Q: What does DD-r²SCANH with spin-orbit coupling give for CuZn2GaTe4 (I-42m)?
A: The calculated bandgap energy is 1.51 eV.

Task: estimate the DD-r²SCANH with spin-orbit coupling result for rhombohedral RaPoO₃ (R3c, no. 161).
Answer: calculated bandgap energy 2.61 eV

Q: What does HSE give for monoclinic K₂SrZn₂O₄ (C2/m, no. 12)?
A: The calculated bandgap energy is 3.52 eV.

Experiment gives AgNbO3 (phase not stated) a band gap of 2.9 eV.
Task: estimate the DD-r²SCANH with spin-orbit coupling result for rhombohedral silver niobate (R3c, no. 161).
Answer: calculated bandgap energy 3.69 eV